Simulation summary

When an H atom (of a hydroxyl; nearest O at 0.972 and 2.28 Å; its O has Ga at 1.90 Å (which has 4 O), Zn at 2.07 Å (5 O), In at 2.52 Å (5 O)) at interstitial H (charge -1; as a hydroxyl; nearest metals Ga at 2.5 Å, Zn at 2.5 Å, Ga at 2.9 Å, Zn at 2.9 Å and Zn at 3.2 Å) in low-density non-crystalline InGaZnO4 (mass density 4.75 g/cm³) is calculated with LAK on r2SCAN geometries (remark: such values missed their lab check, which had only other elements; a learned potential made the glass; metals trap two of the electrons, and in HSE06 such forms are almost never as stable as charge +1; includes a lasting rearrangement of the glass), the NQCC C_Q for ²H is 0.279 MHz and the quadrupolar asymmetry is 0.05.